First-principles data

VF4 in Fdd2 by r2SCAN+U+rVV10 -> degree of spin polarisation of a current flowing in the best direction 0.0 %, maximum altermagnetic spin splitting 0.00 eV, mean altermagnetic spin-splitting energy ⟨ΔE⟩ 0.000 eV, altermagnetic (AM) stabilisation energy ΔE = min(E_non-AM) − min(EAM) -4.6 meV per magnetic atom
O'3-sodium nickel oxide by r2SCAN+U+rVV10 -> degree of spin polarisation of a current flowing in the best direction 0.0 %, maximum altermagnetic spin splitting 0.00 eV, mean altermagnetic spin-splitting energy ⟨ΔE⟩ 0.000 eV
KRuF4 in P2_1/c by DFT (r2SCAN) -> degree of spin polarisation of a current flowing in the best direction 0.0 %, maximum altermagnetic spin splitting 0.00 eV, mean altermagnetic spin-splitting energy ⟨ΔE⟩ 0.000 eV, altermagnetic (AM) stabilisation energy ΔE = min(E_non-AM) − min(EAM) -8.4 meV per magnetic atom
CuCrO(AsO4) in C2/c by DFT (r2SCAN) -> degree of spin polarisation of a current flowing in the best direction 0.0 %, maximum altermagnetic spin splitting 0.00 eV, mean altermagnetic spin-splitting energy ⟨ΔE⟩ 0.000 eV, altermagnetic (AM) stabilisation energy ΔE = min(E_non-AM) − min(EAM) -0.1 meV per magnetic atom
OsO2F in P21/c by r2SCAN+rVV10 -> degree of spin polarisation of a current flowing in the best direction 0.0 %, maximum altermagnetic spin splitting 0.00 eV, mean altermagnetic spin-splitting energy ⟨ΔE⟩ 0.000 eV, altermagnetic (AM) stabilisation energy ΔE = min(E_non-AM) − min(EAM) -1.4 meV per magnetic atom
FeVO3(OH) in Pmn2_1 by r2SCAN+U -> degree of spin polarisation of a current flowing in the best direction 0.0 %, maximum altermagnetic spin splitting 0.00 eV, mean altermagnetic spin-splitting energy ⟨ΔE⟩ 0.000 eV, altermagnetic (AM) stabilisation energy ΔE = min(E_non-AM) − min(EAM) -11.5 meV per magnetic atom
Mg2Ru3TaO12 in I4_1md by DFT (r2SCAN) -> degree of spin polarisation of a current flowing in the best direction 0.0 %, maximum altermagnetic spin splitting 0.00 eV, mean altermagnetic spin-splitting energy ⟨ΔE⟩ 0.000 eV, altermagnetic (AM) stabilisation energy ΔE = min(E_non-AM) − min(EAM) -1.6 meV per magnetic atom
V2O3 in Ibca by r2SCAN+U -> degree of spin polarisation of a current flowing in the best direction 0.0 %, maximum altermagnetic spin splitting 0.00 eV, mean altermagnetic spin-splitting energy ⟨ΔE⟩ 0.000 eV
Cs2FeCuH6 in P-3m1 by DFT (r2SCAN) -> degree of spin polarisation of a current flowing in the best direction 0.0 %, maximum altermagnetic spin splitting 0.00 eV, mean altermagnetic spin-splitting energy ⟨ΔE⟩ 0.000 eV
Ba2RuH6 in Fm-3m by DFT (r2SCAN) -> degree of spin polarisation of a current flowing in the best direction 0.0 %, maximum altermagnetic spin splitting 0.00 eV, mean altermagnetic spin-splitting energy ⟨ΔE⟩ 0.000 eV
MnSbS2Cl in Pnma by r2SCAN+rVV10 -> degree of spin polarisation of a current flowing in the best direction 0.0 %, maximum altermagnetic spin splitting 0.00 eV, mean altermagnetic spin-splitting energy ⟨ΔE⟩ 0.000 eV, altermagnetic (AM) stabilisation energy ΔE = min(E_non-AM) − min(EAM) -7.0 meV per magnetic atom
ScCoSn in Imm2 by DFT (r2SCAN) -> degree of spin polarisation of a current flowing in the best direction 0.0 %, maximum altermagnetic spin splitting 0.00 eV, mean altermagnetic spin-splitting energy ⟨ΔE⟩ 0.000 eV, altermagnetic (AM) stabilisation energy ΔE = min(E_non-AM) − min(EAM) -149.6 meV per magnetic atom
MnFeO(AsO4) in C2/c by r2SCAN+U -> degree of spin polarisation of a current flowing in the best direction 0.0 %, maximum altermagnetic spin splitting 0.00 eV, mean altermagnetic spin-splitting energy ⟨ΔE⟩ 0.000 eV, altermagnetic (AM) stabilisation energy ΔE = min(E_non-AM) − min(EAM) -1.2 meV per magnetic atom
YCrTeO6 in P-31c by r2SCAN+U -> degree of spin polarisation of a current flowing in the best direction 0.0 %, maximum altermagnetic spin splitting 0.00 eV, mean altermagnetic spin-splitting energy ⟨ΔE⟩ 0.000 eV
thortveitite-type manganese pyrophosphate by r2SCAN+rVV10 -> degree of spin polarisation of a current flowing in the best direction 0.0 %, maximum altermagnetic spin splitting 0.00 eV, mean altermagnetic spin-splitting energy ⟨ΔE⟩ 0.000 eV
KCuBr3 in P2_1/c by r2SCAN+rVV10 -> degree of spin polarisation of a current flowing in the best direction 0.0 %, maximum altermagnetic spin splitting 0.00 eV, mean altermagnetic spin-splitting energy ⟨ΔE⟩ 0.000 eV, altermagnetic (AM) stabilisation energy ΔE = min(E_non-AM) − min(EAM) -6.9 meV per magnetic atom
Li2CoGeO4 in Pc by DFT (r2SCAN) -> degree of spin polarisation of a current flowing in the best direction 0.0 %, maximum altermagnetic spin splitting 0.00 eV, mean altermagnetic spin-splitting energy ⟨ΔE⟩ 0.000 eV, altermagnetic (AM) stabilisation energy ΔE = min(E_non-AM) − min(EAM) -4.0 meV per magnetic atom
SrOsO2N in P2/m by DFT (r2SCAN) -> degree of spin polarisation of a current flowing in the best direction 0.0 %, maximum altermagnetic spin splitting 0.00 eV, mean altermagnetic spin-splitting energy ⟨ΔE⟩ 0.000 eV
hexagonal MnNiGe in P63/mmc by DFT (r2SCAN) -> degree of spin polarisation of a current flowing in the best direction 0.0 %, maximum altermagnetic spin splitting 0.00 eV, mean altermagnetic spin-splitting energy ⟨ΔE⟩ 0.000 eV, altermagnetic (AM) stabilisation energy ΔE = min(E_non-AM) − min(EAM) -104.7 meV per magnetic atom
Mn2N in P42/mnm by DFT (r2SCAN) -> degree of spin polarisation of a current flowing in the best direction 0.0 %, maximum altermagnetic spin splitting 0.00 eV, mean altermagnetic spin-splitting energy ⟨ΔE⟩ 0.000 eV, altermagnetic (AM) stabilisation energy ΔE = min(E_non-AM) − min(EAM) -57.5 meV per magnetic atom
double perovskite La2CuRuO6 by DFT (r2SCAN) -> degree of spin polarisation of a current flowing in the best direction 0.0 %, maximum altermagnetic spin splitting 0.00 eV, mean altermagnetic spin-splitting energy ⟨ΔE⟩ 0.000 eV, altermagnetic (AM) stabilisation energy ΔE = min(E_non-AM) − min(EAM) -3.5 meV per magnetic atom
Ca2FeO3Cl in P4/nmm by r2SCAN+U -> degree of spin polarisation of a current flowing in the best direction 0.0 %, maximum altermagnetic spin splitting 0.00 eV, mean altermagnetic spin-splitting energy ⟨ΔE⟩ 0.000 eV
VBrCl in I4_1md by r2SCAN+U -> degree of spin polarisation of a current flowing in the best direction 0.0 %, maximum altermagnetic spin splitting 0.00 eV, mean altermagnetic spin-splitting energy ⟨ΔE⟩ 0.000 eV, altermagnetic (AM) stabilisation energy ΔE = min(E_non-AM) − min(EAM) -0.2 meV per magnetic atom
CuFeI4 in I-4 by r2SCAN+rVV10 -> degree of spin polarisation of a current flowing in the best direction 0.0 %, maximum altermagnetic spin splitting 0.00 eV, mean altermagnetic spin-splitting energy ⟨ΔE⟩ 0.000 eV